Relaxed structures from a DFT study of interstitial O near the interface of amorphous Al2O3 on amorphous SiO2

They can include metastable forms and reference structures, such as a clean host or a free molecule. Learned potentials proposed many of the starting structures, and made any amorphous part.

A periodic cell (Al52O149Si35), relaxed in r2SCAN:
236
Lattice="11 0 0 0 11 0 0 0 24.3453" pbc="T T T"
Al 2.53 2.912 0.147
Al 2.434 8.388 0.06
Al 5.337 0.952 0.152
O 2.892 6.287 0.184
Si 7.175 7.381 0.196
O 4.254 8.598 0.318
O 1.107 1.924 0.408
Si 8.95 5.119 0.397
O 4.083 2.143 0.534
Al 6.038 4.777 0.546
O 2.514 10.21 0.68
Al 1.036 0.171 0.779
Al 10.56 2.773 0.847
O 7.691 4.318 1.114
O 6.122 6.508 1.137
O 9.429 1.549 1.153
Al 9.884 7.735 1.23
O 8.123 8.29 1.202
O 9.581 6.008 1.641
O 1.898 7.934 1.7
Al 4.016 9.8 1.722
O 5.154 0.152 1.752
O 2.658 3.742 1.768
Al 2.402 6.24 1.916
O 5.467 4.09 2.046
Al 4.184 2.956 2.191
O 10.951 3.534 2.396
Al 8.512 1.26 2.544
O 0.695 10.829 2.512
O 10.552 8.517 2.592
O 5.728 8.52 2.745
Al 7.399 9.095 2.749
O 7.508 10.829 2.759
Al 5.443 6.781 2.853
Al 1.321 9.146 2.886
Al 7.148 4.093 2.967
Al 10.333 5.123 3.007
O 1.22 5.524 3.02
O 7.094 2.259 3.103
Al 1.535 3.665 3.219
O 3.715 6.41 3.15
Al 5.923 0.853 3.253
O 3.128 9.756 3.251
O 4.436 1.992 3.636
O 8.765 4.354 3.686
Al 0.338 0.843 3.906
O 9.623 1.347 3.93
O 1.668 1.979 3.911
O 6.382 5.623 3.872
O 8.357 8.355 4.004
O 10.135 6.266 4.315
Al 10.2 7.993 4.309
O 2.809 4.044 4.432
O 0.988 8.532 4.527
Al 3.001 5.753 4.742
O 5.552 10.8 4.654
Al 3.892 10.189 4.776
Al 3.179 2.307 4.995
Al 9.105 5.19 5.342
Al 9.402 2.378 5.359
O 10.86 3.34 5.377
O 0.241 10.88 5.439
O 3.009 0.494 5.616
Al 6.196 5.949 5.685
Al 7.853 8.216 5.709
O 3.575 8.733 5.745
O 4.374 5.75 5.812
O 6.069 7.77 5.854
O 7.977 6.393 6.025
Al 1.874 8.301 5.993
O 7.971 10.038 6.039
O 8.358 3.636 6.05
O 1.939 6.549 6.088
O 9.803 8.348 6.145
Al 6.503 0.012 6.18
Al 9.679 10.416 6.412
Al 1.582 0.134 6.574
O 6.527 1.644 6.607
O 9.49 1.233 6.688
O 3.51 2.951 6.698
O 10.277 5.483 6.714
Al 10.943 3.921 7.004
O 6.061 4.585 6.96
Al 4.825 8.354 6.995
Al 7.071 3.161 7.124
Al 4.299 4.575 7.244
O 5.605 9.948 7.194
O 1.609 9.504 7.354
Al 9.767 6.93 7.577
O 1.237 1.438 7.692
O 1.51 4.221 7.669
Al 1.774 5.94 7.799
Al 2.473 2.801 8.239
O 10.026 10.482 8.178
Al 10.463 1.299 8.303
O 3.476 5.918 8.308
O 10.091 3.094 8.352
O 0.42 6.991 8.415
O 6.01 7.346 8.445
O 8.681 8.122 8.505
O 3.942 8.91 8.555
O 8.707 5.669 8.717
O 7.298 3.308 8.94
Al 5.535 9.86 8.931
O 4.196 3.677 8.979
Al 2.34 9.418 9.013
Al 7.622 6.924 9.244
Al 8.81 9.724 9.208
Al 8.943 4.028 9.318
O 7.202 10.461 9.316
O 4.944 0.334 9.696
O 6.007 8.125 9.749
Al 5.779 3.678 9.823
O 1.872 2.74 9.931
O 2.339 10.884 9.98
Al 3.639 5.343 10.099
O 1.689 5.463 10.14
O 10.765 1.045 10.161
Al 0.619 6.894 10.188
O 1.835 8.22 10.293
O 5.565 5.316 10.402
Al 6.596 0.744 10.511
Al 1.496 1.266 10.815
O 9.39 9.914 10.821
O 8.227 1.303 10.9
O 9.716 4.146 10.877
O 7.666 6.817 11.021
O 5.849 2.465 11.12
O 3.929 6.854 11.141
O 10.237 7.289 11.091
Al 3.938 10.882 11.09
Si 9.566 0.457 11.182
Al 1.444 3.982 11.258
Al 5.777 6.903 11.315
Si 2.873 8.005 11.605
O 3.249 4.165 11.678
O 3.66 9.34 11.822
O 5.741 10.949 11.905
Si 8.962 7.126 12.037
O 2.997 1.003 12.075
O 0.862 2.402 12.188
O 7.524 4.024 12.251
Si 9.111 4.325 12.369
Si 6.365 3.007 12.616
O 0.828 5.01 12.566
O 10.091 0.668 12.7
O 1.938 7.431 12.775
O 5.955 7.721 12.844
O 9.167 5.817 12.96
O 8.507 8.299 13.049
Si 10.704 2.046 13.311
O 5.237 3.915 13.34
Si 3.626 4.054 13.275
O 9.675 3.26 13.417
Si 6.021 0.262 13.473
O 6.781 1.713 13.5
Si 1.564 6.027 13.546
Si 3.167 1.129 13.706
Si 7.054 8.426 13.793
O 3.048 2.715 14.009
O 2.987 5.34 14.03
O 6.817 10.027 14.093
O 4.584 0.512 14.166
O 2.064 0.235 14.459
O 0.083 1.766 14.848
O 0.597 6.441 14.751
O 7.097 7.749 15.258
Si 0.989 0.663 15.597
O 0.172 10.402 16.14
Si 10.937 6.548 16.203
O 9.764 5.454 16.456
O 10.296 8.016 16.452
O 1.76 1.334 16.823
Si 6.87 7.862 16.85
O 5.385 7.316 17.196
O 1.115 6.31 17.27
O 7.085 9.44 17.297
Si 10.659 9.362 17.268
O 8.147 1.207 17.634
O 7.775 6.747 17.596
O 1.697 3.769 17.661
Si 8.822 5.537 17.784
O 3.208 8.362 17.909
O 8.178 4.032 17.991
Si 1.843 2.245 18.132
O 9.43 9.99 18.087
Si 7.949 10.603 18.091
Si 1.848 5.267 18.239
O 3.405 5.717 18.232
Si 4.212 7.135 18.262
O 0.719 9.012 18.419
Si 8.005 2.537 18.628
O 3.284 2.01 18.838
O 9.743 6.076 19.011
Si 2.204 9.011 18.991
O 0.731 1.764 19.232
O 6.524 2.298 19.278
O 2.615 10.524 19.284
O 7.256 10.759 19.556
O 1.119 5.254 19.698
O 4.723 7.259 19.812
Si 3.32 0.81 19.93
O 9.053 2.446 19.885
Si 6.335 0.949 20.182
O 4.82 0.439 20.258
Si 10.682 5.75 20.294
O 2.34 8.102 20.328
Si 0.793 1.414 20.833
Si 3.677 7.51 21.037
O 9.751 4.712 21.105
O 2.384 1.264 21.198
O 10.997 0.096 21.291
Si 9.569 3.146 21.269
O 0.009 6.859 21.387
O 0.05 2.593 21.646
O 6.674 1.276 21.693
O 3.391 6.183 21.901
O 4.335 8.621 22.006
O 9.949 8.987 22.194
O 8.523 2.872 22.47
Si 0.055 7.876 22.63
Si 10.17 10.529 22.585
O 8.756 0.271 22.809
Si 7.733 1.512 22.873
O 1.571 8.355 22.93
O 2.526 4.032 23.218
Si 3.455 5.338 23.277
Si 5.09 9.104 23.318
O 6.513 8.321 23.447
O 5.16 10.674 23.377
O 4.991 4.888 23.568
O 8.067 6.197 23.848
O 10.96 10.532 23.976
O 10.553 7.332 24.067
O 6.859 1.716 24.214
O 10.073 4.148 24.215

A periodic cell (Al52O149Si35, charge +1, net moment 1 μB), relaxed in r2SCAN:
236
Lattice="11 0 0 0 11 0 0 0 24.3453" pbc="T T T"
Al 2.357 8.406 0.025
Al 5.363 1.002 0.111
Al 2.473 2.872 0.123
O 2.872 6.311 0.2
Si 7.101 7.38 0.259
O 1.008 1.936 0.376
O 4.157 8.713 0.356
O 4.051 2.128 0.497
Si 8.885 5.128 0.459
Al 5.988 4.773 0.587
O 2.32 10.296 0.587
Al 0.804 0.205 0.765
Al 10.493 2.789 0.885
O 9.465 1.482 1.24
O 7.636 4.326 1.19
O 6.037 6.505 1.181
Al 9.836 7.719 1.213
O 8.079 8.272 1.25
Al 3.791 10.047 1.564
O 5.137 0.177 1.718
O 9.524 6.009 1.713
O 1.81 7.973 1.662
O 2.591 3.636 1.771
Al 2.346 6.304 1.919
O 5.396 4.08 2.075
Al 4.143 2.909 2.17
O 10.868 3.523 2.458
O 0.579 10.851 2.528
Al 8.484 1.239 2.602
O 10.491 8.486 2.594
Al 7.416 9.042 2.829
Al 1.232 9.171 2.845
O 7.501 10.789 2.824
Al 5.405 6.716 2.913
O 7.042 2.238 3.04
Al 7.091 4.071 3.018
O 1.169 5.523 2.982
O 5.833 8.378 3.009
Al 10.256 5.104 3.086
O 3.027 9.838 3.132
Al 1.492 3.672 3.192
O 3.651 6.42 3.171
Al 5.901 0.832 3.256
O 4.361 1.943 3.629
O 8.69 4.337 3.796
Al 0.244 0.849 3.939
O 9.542 1.368 4.042
O 1.527 2.024 4.024
O 6.292 5.537 3.952
O 8.397 8.302 4.088
Al 10.203 7.923 4.301
O 2.757 4.034 4.42
O 10.183 6.188 4.482
O 0.969 8.512 4.482
Al 3.816 10.218 4.636
O 5.498 10.677 4.566
Al 2.978 5.727 4.738
Al 3.111 2.312 4.994
Al 9.247 2.348 5.503
Al 9.13 5.074 5.493
O 0.228 10.847 5.455
O 2.997 0.494 5.569
O 10.592 3.518 5.589
O 3.525 8.741 5.587
Al 7.776 8.093 5.739
O 4.347 5.641 5.817
Al 6.157 5.843 5.776
Al 1.846 8.3 5.945
O 6.72 1.578 5.957
O 7.92 6.307 5.986
Al 6.5 10.9 6.04
O 1.911 6.546 6.087
O 7.958 9.892 6.113
O 6.039 7.647 6.225
O 9.923 8.369 6.165
O 8.263 3.612 6.282
Al 9.68 10.352 6.413
Al 1.602 0.126 6.548
O 3.44 2.94 6.718
O 9.495 1.141 6.774
Al 4.673 8.51 6.885
Al 6.853 2.911 7.019
O 5.994 4.479 7.133
O 10.066 5.54 7.094
O 5.533 10.019 7.16
Al 10.758 3.95 7.272
Al 4.213 4.548 7.274
O 1.681 9.503 7.329
Al 10.045 7.216 7.521
O 1.255 1.389 7.711
O 1.409 4.233 7.742
Al 1.792 5.944 7.808
O 10.076 10.319 8.194
Al 10.538 1.136 8.313
Al 2.419 2.813 8.296
O 3.473 5.943 8.295
O 0.572 7.132 8.438
O 3.978 8.79 8.518
O 10.078 2.896 8.553
O 8.736 7.921 8.565
O 6.566 2.361 8.684
O 8.236 5.32 8.949
Al 5.638 9.717 8.925
O 4.045 3.706 9.013
Al 2.413 9.424 9.008
O 7.268 10.518 9.126
Al 8.781 9.646 9.187
Al 7.511 6.961 9.392
O 7.771 4.222 9.545
O 4.945 0.234 9.55
Al 5.753 3.717 9.634
O 6.179 8.067 9.654
O 1.795 2.737 9.989
Al 9.18 3.102 10.022
O 2.413 10.885 9.976
Al 6.569 1.005 10.05
Al 3.639 5.363 10.104
O 10.869 0.909 10.207
O 5.571 5.411 10.209
O 1.692 5.495 10.178
Al 0.711 6.962 10.235
O 1.892 8.296 10.348
O 8.443 1.529 10.518
O 9.213 9.945 10.838
Al 1.609 1.234 10.885
O 5.982 2.645 11.046
Si 9.583 0.449 11.143
O 10.207 4.002 11.112
O 7.737 6.736 11.111
O 3.957 6.896 11.135
O 10.267 7.288 11.068
Al 4.09 10.91 11.053
Al 5.775 7.041 11.225
Al 1.397 3.993 11.296
O 3.293 4.207 11.646
Si 2.948 8.068 11.643
O 5.931 0.139 11.686
O 3.783 9.384 11.823
O 3.144 1.056 12.018
O 7.915 3.916 12.143
Si 9.032 7.115 12.081
O 0.927 2.237 12.323
Si 6.552 3.135 12.512
Si 9.451 4.335 12.564
O 9.845 0.779 12.683
O 0.942 4.989 12.689
O 1.998 7.465 12.787
O 6.011 7.827 12.763
O 9.343 5.846 13.036
O 8.589 8.284 13.08
Si 3.815 4.149 13.203
O 5.455 4.128 13.179
Si 6.196 0.366 13.278
O 6.925 1.828 13.39
Si 10.734 1.943 13.417
Si 1.71 6.056 13.6
Si 3.35 1.199 13.651
O 9.901 3.295 13.681
Si 7.099 8.505 13.738
O 6.982 10.13 13.907
O 4.769 0.536 14.011
O 3.324 2.788 13.954
O 3.178 5.417 13.994
O 2.269 0.316 14.44
O 0.753 6.466 14.805
O 0.049 1.44 14.894
O 7.029 7.864 15.214
Si 1.178 0.552 15.62
Si 0.016 6.53 16.226
O 0.563 10.196 16.186
O 9.841 5.425 16.417
O 10.336 7.982 16.465
O 1.856 1.37 16.799
Si 6.89 7.894 16.823
O 5.423 7.347 17.239
O 1.169 6.294 17.313
Si 10.761 9.31 17.28
O 7.149 9.454 17.296
O 7.828 6.748 17.474
O 8.159 1.238 17.557
O 1.736 3.756 17.704
Si 8.855 5.531 17.718
O 8.179 4.044 17.92
O 3.198 8.319 17.935
O 9.527 10.095 17.936
Si 8.02 10.642 18.037
Si 1.886 2.225 18.148
Si 1.9 5.25 18.281
O 3.46 5.696 18.276
Si 4.245 7.13 18.294
O 0.681 8.911 18.533
Si 8.006 2.552 18.563
O 3.316 1.985 18.87
O 9.756 6.055 18.966
Si 2.197 8.962 19.024
O 0.761 1.69 19.212
O 6.523 2.298 19.205
O 2.607 10.488 19.258
O 7.356 10.804 19.524
O 1.142 5.249 19.722
O 9.06 2.452 19.817
O 4.749 7.27 19.848
Si 3.345 0.75 19.921
Si 6.351 0.95 20.115
O 4.86 0.355 20.176
Si 10.682 5.738 20.261
O 2.352 8.077 20.369
Si 0.81 1.355 20.819
O 9.761 4.695 21.07
Si 3.689 7.492 21.063
O 2.401 1.185 21.197
Si 9.593 3.126 21.206
O 10.987 0.061 21.315
O 10.97 6.854 21.355
O 6.614 1.343 21.634
O 0.073 2.569 21.585
O 3.394 6.167 21.924
O 4.291 8.613 22.059
O 9.857 8.947 22.159
O 8.56 2.848 22.416
Si 10.078 10.488 22.549
Si 10.97 7.848 22.608
O 8.664 0.242 22.715
Si 7.704 1.529 22.792
O 1.473 8.353 22.922
O 2.471 4.045 23.247
Si 3.425 5.332 23.303
Si 5.044 9.137 23.35
O 5.13 10.709 23.366
O 6.446 8.337 23.525
O 4.951 4.86 23.605
O 7.984 6.189 23.912
O 10.463 7.281 24.044
O 10.77 10.467 23.996
O 6.877 1.756 24.163
O 9.988 4.147 24.262

A periodic cell (Al52O149Si35, charge +1, net moment 1 μB), relaxed in r2SCAN:
236
Lattice="11 0 0 0 11 0 0 0 24.3453" pbc="T T T"
Al 5.398 1.031 0.085
Al 2.462 2.815 0.081
O 0.919 1.987 0.265
O 3.015 6.062 0.338
Si 7.034 7.428 0.272
O 3.941 8.884 0.274
Si 8.819 5.188 0.449
O 4.084 2.143 0.461
Al 5.931 4.809 0.6
O 2.171 10.567 0.655
Al 0.478 0.361 0.893
Al 10.49 2.874 0.859
O 7.588 4.371 1.187
O 5.981 6.54 1.193
Al 9.823 7.751 1.175
O 8.058 8.308 1.23
O 9.674 1.385 1.287
Al 3.696 10.207 1.536
O 1.759 8.081 1.551
O 5.138 0.207 1.698
O 9.475 6.051 1.702
O 2.526 3.475 1.768
Al 2.334 6.421 1.881
Al 4.122 2.895 2.148
O 5.354 4.094 2.086
O 10.821 3.556 2.453
Al 8.527 1.238 2.596
O 10.476 8.488 2.577
O 0.5 10.876 2.631
Al 7.425 9.058 2.822
Al 1.2 9.213 2.84
O 7.52 10.806 2.793
O 1.151 5.557 2.889
Al 5.364 6.764 2.925
O 7.073 2.255 2.977
Al 7.063 4.103 3.008
O 5.843 8.409 3.025
Al 10.229 5.147 3.061
O 3.003 9.893 3.115
Al 5.921 0.855 3.225
Al 1.471 3.709 3.166
O 3.603 6.531 3.196
O 4.365 1.956 3.626
O 8.656 4.383 3.79
O 6.254 5.566 3.947
Al 0.219 0.897 4.026
O 9.508 1.387 4.078
O 1.493 2.076 4.064
O 8.403 8.319 4.084
Al 10.203 7.931 4.292
O 2.747 4.083 4.386
O 10.196 6.196 4.48
O 0.966 8.527 4.464
Al 3.821 10.266 4.61
O 5.512 10.726 4.559
Al 2.979 5.769 4.732
Al 3.093 2.354 4.98
Al 9.129 5.077 5.488
O 0.232 10.86 5.502
O 2.997 0.527 5.562
Al 9.155 2.333 5.556
O 10.533 3.502 5.599
O 3.527 8.786 5.562
Al 7.776 8.104 5.73
O 4.338 5.673 5.821
Al 6.148 5.866 5.771
O 6.864 1.596 5.924
Al 1.85 8.331 5.928
O 7.916 6.322 5.976
Al 6.53 10.924 6.024
O 1.907 6.578 6.078
O 7.97 9.896 6.116
O 6.039 7.675 6.218
O 9.936 8.378 6.164
O 8.248 3.66 6.326
Al 9.691 10.348 6.441
Al 1.624 0.144 6.566
O 3.429 2.971 6.703
O 9.493 1.135 6.814
Al 4.678 8.558 6.857
Al 6.84 2.931 7.023
O 5.974 4.493 7.127
O 10.066 5.553 7.091
O 5.54 10.065 7.146
Al 10.737 3.95 7.271
Al 4.198 4.572 7.271
O 1.697 9.513 7.33
Al 10.047 7.227 7.52
O 1.265 1.4 7.729
O 1.392 4.244 7.735
Al 1.776 5.957 7.787
O 10.093 10.31 8.218
Al 10.546 1.138 8.333
Al 2.41 2.833 8.297
O 3.451 5.95 8.297
O 0.569 7.139 8.441
O 3.994 8.806 8.497
O 10.083 2.901 8.568
O 8.739 7.925 8.567
O 6.539 2.356 8.671
Al 5.647 9.725 8.913
O 4.034 3.713 9.008
O 8.255 5.325 8.967
Al 2.426 9.427 9.007
O 7.276 10.521 9.123
Al 8.787 9.647 9.201
Al 7.512 6.966 9.389
O 7.774 4.22 9.532
O 4.95 0.233 9.551
Al 5.743 3.716 9.627
O 6.183 8.073 9.651
Al 6.571 1.008 10.046
O 1.793 2.742 9.994
Al 9.182 3.108 10.035
O 2.419 10.886 9.978
Al 3.629 5.367 10.101
O 10.873 0.908 10.22
O 5.572 5.414 10.196
O 1.688 5.497 10.194
Al 0.713 6.966 10.236
O 1.901 8.297 10.342
O 8.445 1.531 10.517
Al 1.616 1.236 10.889
O 9.207 9.949 10.853
O 5.99 2.647 11.039
O 10.222 4.001 11.121
O 7.739 6.736 11.109
O 3.96 6.897 11.129
O 10.27 7.293 11.074
Al 4.097 10.909 11.055
Si 9.582 0.453 11.153
Al 5.775 7.042 11.216
Al 1.395 3.994 11.301
O 3.301 4.207 11.643
Si 2.951 8.068 11.64
O 5.936 0.138 11.686
O 3.785 9.384 11.826
O 3.155 1.062 12.016
O 7.932 3.906 12.134
Si 9.034 7.114 12.083
O 0.933 2.23 12.333
Si 6.564 3.131 12.506
Si 9.465 4.333 12.572
O 9.84 0.785 12.692
O 0.95 4.977 12.705
O 2 7.46 12.779
O 6.008 7.826 12.755
O 9.346 5.845 13.038
O 8.585 8.278 13.085
Si 3.828 4.15 13.198
O 5.468 4.127 13.171
Si 6.201 0.363 13.278
O 6.934 1.825 13.385
Si 10.74 1.941 13.427
Si 3.358 1.204 13.649
Si 1.725 6.052 13.599
O 9.91 3.294 13.692
Si 7.093 8.498 13.738
O 6.979 10.123 13.91
O 4.776 0.541 14.012
O 3.335 2.792 13.954
O 3.197 5.422 13.988
O 2.277 0.316 14.434
O 0.775 6.464 14.807
O 0.058 1.433 14.902
O 7.01 7.844 15.208
Si 1.18 0.522 15.611
O 0.561 10.148 16.134
Si 0.034 6.488 16.226
O 9.858 5.38 16.394
O 10.35 7.934 16.48
O 1.846 1.298 16.825
Si 6.896 7.855 16.82
O 1.187 6.226 17.307
O 5.441 7.302 17.264
Si 10.781 9.279 17.258
O 7.166 9.412 17.296
O 7.845 6.702 17.442
O 8.161 1.201 17.54
O 1.748 3.684 17.735
Si 8.87 5.487 17.691
O 8.194 4.001 17.904
O 3.216 8.271 17.943
O 9.55 10.071 17.909
Si 8.04 10.604 18.022
Si 1.903 2.152 18.174
Si 1.919 5.19 18.283
O 3.477 5.639 18.271
Si 4.256 7.077 18.313
O 0.708 8.907 18.513
Si 8.03 2.511 18.552
O 3.345 1.913 18.868
O 9.774 6.015 18.936
Si 2.215 8.911 19.034
O 6.563 2.26 19.23
O 0.801 1.597 19.255
O 2.649 10.419 19.328
O 7.401 10.761 19.519
O 1.156 5.207 19.722
O 9.107 2.408 19.787
Si 3.39 0.7 19.945
O 4.743 7.207 19.872
Si 6.399 0.901 20.122
O 4.908 0.316 20.185
Si 10.691 5.699 20.235
O 2.333 7.988 20.355
Si 0.871 1.316 20.873
O 9.77 4.658 21.043
Si 3.681 7.463 21.084
O 2.467 1.166 21.227
Si 9.627 3.088 21.177
O 10.957 6.826 21.323
O 0.097 0.026 21.461
O 6.682 1.256 21.647
O 0.105 2.548 21.573
O 3.404 6.189 22.01
O 4.269 8.673 21.986
O 9.833 8.919 22.144
O 8.594 2.814 22.387
Si 10.944 7.807 22.576
Si 10.119 10.423 22.617
O 8.752 0.239 22.798
Si 7.759 1.499 22.798
O 1.433 8.378 22.869
O 2.53 3.97 23.186
Si 3.477 5.261 23.336
Si 4.936 9.205 23.32
O 5.081 10.775 23.321
O 5.032 4.794 23.527
O 6.319 8.394 23.591
O 7.923 6.251 23.906
O 10.449 7.241 24.016
O 10.759 10.278 24.106
O 6.959 1.712 24.187
O 9.895 4.181 24.244
Al 2.107 8.875 24.333

A periodic cell (Al52O149Si35, charge +2), relaxed in r2SCAN:
236
Lattice="11 0 0 0 11 0 0 0 24.3453" pbc="T T T"
Al 2.377 8.387 0.033
Al 5.355 1.001 0.12
Al 2.469 2.876 0.126
O 2.864 6.327 0.193
Si 7.091 7.381 0.261
O 1.005 1.932 0.374
Si 8.863 5.121 0.447
O 4.172 8.713 0.367
O 4.047 2.134 0.499
Al 5.969 4.779 0.586
O 2.333 10.289 0.586
Al 0.827 0.198 0.769
Al 10.488 2.781 0.872
O 9.449 1.482 1.239
O 7.618 4.321 1.18
O 6.027 6.507 1.185
Al 9.82 7.724 1.223
O 8.066 8.273 1.256
Al 3.797 10.04 1.579
O 5.133 0.184 1.727
O 9.516 6.006 1.689
O 1.814 7.971 1.667
O 2.583 3.637 1.777
Al 2.342 6.3 1.92
O 5.384 4.085 2.079
Al 4.134 2.908 2.176
O 10.851 3.512 2.449
O 0.581 10.845 2.525
Al 8.48 1.232 2.615
O 10.493 8.481 2.598
Al 7.406 9.04 2.844
O 7.495 10.787 2.832
O 1.13 5.509 2.934
Al 5.394 6.716 2.921
Al 1.236 9.164 2.857
O 7.043 2.241 3.044
Al 7.075 4.067 3.009
O 5.82 8.378 3.014
Al 10.256 5.111 3.056
O 3.026 9.833 3.142
Al 1.481 3.664 3.197
O 3.638 6.406 3.182
Al 5.896 0.836 3.273
O 4.359 1.952 3.638
O 8.685 4.37 3.769
Al 0.248 0.834 3.946
O 9.548 1.367 4.042
O 1.522 2.021 4.02
O 6.293 5.53 3.957
O 8.395 8.292 4.09
Al 10.202 7.929 4.309
O 2.729 4.043 4.431
O 10.184 6.183 4.46
O 0.973 8.498 4.49
Al 3.817 10.207 4.65
O 5.495 10.675 4.574
Al 2.993 5.726 4.771
Al 3.105 2.309 5.001
Al 9.253 2.315 5.523
Al 9.156 5.057 5.502
O 0.226 10.836 5.458
O 2.988 0.488 5.566
O 10.582 3.514 5.583
O 3.537 8.724 5.592
O 4.365 5.637 5.827
Al 6.178 5.83 5.796
Al 7.797 8.087 5.756
O 6.744 1.564 5.946
O 7.942 6.293 5.971
Al 1.855 8.291 5.958
Al 6.506 10.886 6.048
O 1.925 6.538 6.101
O 7.968 9.888 6.112
O 8.257 3.596 6.245
O 6.06 7.631 6.238
O 9.918 8.352 6.167
Al 9.687 10.341 6.436
Al 1.602 0.118 6.558
O 3.451 2.929 6.713
O 9.504 1.13 6.792
Al 4.686 8.492 6.894
Al 6.858 2.895 7.021
O 6.001 4.457 7.112
O 10.106 5.538 7.07
O 5.541 10.003 7.165
Al 10.782 3.943 7.275
Al 4.227 4.529 7.287
O 1.69 9.496 7.333
Al 10.054 7.205 7.537
O 1.259 1.389 7.71
O 1.433 4.221 7.733
Al 1.802 5.934 7.835
O 10.091 10.312 8.208
Al 10.547 1.137 8.338
Al 2.437 2.8 8.301
O 3.492 5.928 8.3
O 0.583 7.132 8.444
O 10.084 2.905 8.548
O 3.984 8.771 8.52
O 8.751 7.924 8.567
O 6.54 2.323 8.666
O 8.133 5.327 8.815
Al 5.656 9.696 8.934
O 4.069 3.694 9.009
Al 2.423 9.418 9.016
O 7.28 10.504 9.129
Al 8.796 9.64 9.208
Al 7.541 6.935 9.393
O 7.733 4.221 9.536
O 4.956 0.214 9.55
Al 5.799 3.722 9.637
O 6.193 8.042 9.646
Al 6.577 0.997 10.049
O 1.806 2.733 9.984
Al 9.144 3.154 9.995
O 2.425 10.884 9.974
Al 3.653 5.349 10.126
O 10.886 0.905 10.211
O 5.553 5.397 10.239
O 1.699 5.491 10.158
Al 0.717 6.963 10.245
O 1.898 8.296 10.36
O 8.453 1.549 10.493
Al 1.619 1.231 10.886
O 9.215 9.967 10.855
O 5.998 2.637 11.045
Si 9.585 0.476 11.141
O 10.194 4.013 11.106
O 7.743 6.726 11.118
O 3.956 6.894 11.146
O 10.269 7.301 11.066
Al 4.101 10.91 11.055
Al 5.78 7.025 11.212
Al 1.393 3.984 11.291
O 5.938 0.136 11.69
O 3.284 4.199 11.651
Si 2.957 8.072 11.653
O 3.8 9.384 11.828
O 3.147 1.052 12.019
Si 9.037 7.118 12.082
O 7.909 3.923 12.176
O 0.936 2.259 12.317
Si 6.551 3.129 12.519
Si 9.445 4.345 12.563
O 9.84 0.817 12.68
O 0.947 5.026 12.657
O 2.013 7.485 12.81
O 6.022 7.825 12.752
O 9.355 5.856 13.041
O 8.594 8.289 13.08
Si 3.809 4.138 13.207
O 5.445 4.114 13.183
Si 6.198 0.366 13.281
O 6.927 1.825 13.399
Si 10.742 1.967 13.413
Si 1.718 6.066 13.597
Si 3.353 1.194 13.652
O 9.93 3.327 13.687
Si 7.107 8.51 13.732
O 6.98 10.128 13.915
O 4.77 0.534 14.014
O 3.313 2.781 13.962
O 3.172 5.409 13.999
O 2.271 0.306 14.439
O 0.752 6.456 14.805
O 0.058 1.453 14.888
O 7.024 7.862 15.209
Si 1.179 0.555 15.608
Si 0.013 6.533 16.219
O 0.556 10.201 16.179
O 9.839 5.428 16.424
O 10.329 7.983 16.462
O 1.854 1.364 16.8
Si 6.885 7.902 16.812
O 5.42 7.36 17.244
O 1.16 6.306 17.318
Si 10.758 9.315 17.268
O 7.145 9.46 17.29
O 7.821 6.756 17.474
O 8.148 1.244 17.552
O 1.742 3.764 17.694
Si 8.847 5.538 17.712
O 8.167 4.053 17.92
O 3.192 8.325 17.941
O 9.523 10.1 17.929
Si 8.017 10.645 18.026
Si 1.892 2.234 18.134
Si 1.899 5.257 18.272
O 3.458 5.706 18.279
Si 4.242 7.137 18.299
O 0.673 8.919 18.53
Si 7.998 2.559 18.55
O 3.318 1.99 18.865
O 9.737 6.058 18.975
Si 2.187 8.971 19.025
O 0.762 1.718 19.209
O 6.52 2.3 19.207
O 2.594 10.496 19.266
O 7.356 10.805 19.518
O 1.138 5.255 19.716
O 9.055 2.465 19.807
Si 3.342 0.758 19.917
O 4.742 7.283 19.854
Si 6.346 0.944 20.105
O 4.855 0.352 20.174
Si 10.684 5.747 20.253
O 2.341 8.087 20.373
Si 0.816 1.375 20.808
O 9.765 4.701 21.069
Si 3.68 7.5 21.066
O 2.401 1.2 21.195
Si 9.585 3.132 21.196
O 10.979 0.085 21.304
O 10.966 6.855 21.362
O 6.61 1.349 21.624
O 0.06 2.572 21.591
O 3.375 6.171 21.919
O 4.273 8.615 22.075
O 9.873 8.968 22.139
O 8.541 2.856 22.399
Si 10.08 10.511 22.54
Si 10.972 7.857 22.606
O 8.663 0.253 22.71
Si 7.691 1.534 22.791
O 1.469 8.366 22.933
O 2.451 4.055 23.254
Si 3.411 5.337 23.298
Si 5.047 9.14 23.354
O 5.142 10.712 23.365
O 6.448 8.336 23.518
O 4.934 4.863 23.602
O 7.971 6.189 23.905
O 10.439 7.317 24.037
O 10.771 10.49 23.987
O 6.87 1.76 24.159
O 9.966 4.135 24.249
